## rhombohedral InGaZnO$_4$ (R3m) with Se substituting for 11.1% of the Ga (1.4×10²¹ dopants per cm³), crystal with Ga and Zn in separate layers, periodic array of neutral dopants, at the undoped r2SCAN lattice, lowest competing form, site symmetry m
r2SCAN results
remark: not checked against measurements
energy relative to the preferred form with site symmetry m: 0.14 eV
interatomic distance from Se averaged over its first nearest neighbors (1NN): 2.094 angstrom
shortest Se nearest-neighbor distance: 1.840 angstrom
largest first-shell Se–neighbor separation: 2.288 angstrom
off-centre displacement of selenium: 0.32 angstrom
total moment μ$_{tot}$ per dopant: 1 μB